YGeSbTe4 (No. 11) by AMSET without the carriers' screening of phonons (r²SCAN's bands fitted to HSE06's, with spin-orbit coupling) → hole mobility at p = 10¹⁹ cm⁻³ and 900 K (AMSET) 7 cm2/V·s